{"compound": "4H-SiC", "space_group": "P63mc", "system": "Be on Si's site next to Be on Si's site, 4H polytype, charge -1, spin 1/2, on the hexagonal site of Si and the hexagonal site of Si, about C1 symmetry, nucleus: Be with 3 C at 1.73 to 1.89 Å, part of the defect, 2.17 Å from the atom with the most spin", "method": "PBEsol on HSE06 geometries", "isotropic ⁹Be HFCC a_iso [MHz]": 0.96, "dipolar hyperfine coupling constant T of ⁹Be (A∥ = a_iso + 2T) [MHz]": -1.10, "⁹Be quadrupole coupling constant [MHz]": 1.11, "Voronoi spin population of the atom [electrons]": 0.049}
{"compound": "beta-Ga2O3", "space_group": "C2/m, no. 12", "system": "pair made of gallium-site beryllium and gallium-site aluminum, charge 0, spin 1/2, on the Ga site with 4 O at a mean 1.84 Å and the Ga site with 6 O at a mean 2.00 Å, about C1 symmetry, nucleus: Be with 3 O at 1.60 to 1.65 Å, part of the defect, 2.01 Å from the atom with the most spin", "method": "r2SCAN on HSE06 geometries", "isotropic ⁹Be HFCC a_iso [MHz]": 2.33, "dipolar hyperfine coupling constant T of ⁹Be (A∥ = a_iso + 2T) [MHz]": -0.85, "⁹Be quadrupole coupling constant [MHz]": 1.28, "Voronoi spin population of the atom [electrons]": -0.008}
{"compound": "Si", "system": "beryllium interstitial defect, charge +1, spin 1/2, about D3d symmetry, nucleus: Be with 6 Si at 2.29 to 2.30 Å, part of the defect and with the most spin", "method": "r2SCAN on HSE06 geometries", "isotropic ⁹Be HFCC a_iso [MHz]": -20.4, "dipolar hyperfine coupling constant T of ⁹Be (A∥ = a_iso + 2T) [MHz]": -3.86, "⁹Be quadrupole coupling constant [MHz]": 0.25, "Voronoi spin population of the atom [electrons]": 0.359}
{"compound": "wurtzite AlN", "space_group": "P63mc", "system": "Be on Al's site next to Mg on Al's site, charge 0, spin 1, about C1 symmetry, nucleus: Be with 3 N at 1.68 to 1.70 Å, part of the defect, 2.58 Å from the atom with the most spin", "method": "hybrid DFT (HSE06)", "isotropic ⁹Be HFCC a_iso [MHz]": 3.47, "dipolar hyperfine coupling constant T of ⁹Be (A∥ = a_iso + 2T) [MHz]": -0.43, "⁹Be quadrupole coupling constant [MHz]": 2.03, "asymmetry parameter η": 0.32, "Voronoi spin population of the atom [electrons]": 0.005, "spin-up minus spin-down s occupation in the atom's PAW sphere [electrons]": -0.005}
{"compound": "C", "space_group": "Fd-3m", "system": "Al on C's site next to Be on C's site, charge 0, spin 1/2, about Cs symmetry, nucleus: Be with 6 C at 1.63 to 1.89 Å and 1 Al at 1.94 Å, part of the defect, 3.4 Å from the atom with the most spin", "method": "PBEsol on HSE06 geometries", "isotropic ⁹Be HFCC a_iso [MHz]": 0.62, "dipolar hyperfine coupling constant T of ⁹Be (A∥ = a_iso + 2T) [MHz]": -0.39, "⁹Be quadrupole coupling constant [MHz]": 1.49, "Voronoi spin population of the atom [electrons]": 0.011}
{"compound": "h-BN", "space_group": "P63/mmc", "system": "Be on B's site next to a vacancy of N, at the measured lattice, charge +1, spin 1/2, about Cs symmetry, nucleus: Be with 3 N at 1.56 to 1.92 Å, part of the defect, 3.0 Å from the atom with the most spin", "method": "DD-PBE0 on HSE06 geometries", "remark": "this charge is never the stable one", "isotropic ⁹Be HFCC a_iso [MHz]": 0.97, "dipolar hyperfine coupling constant T of ⁹Be (A∥ = a_iso + 2T) [MHz]": -0.82, "Voronoi spin population of the atom [electrons]": 0.059}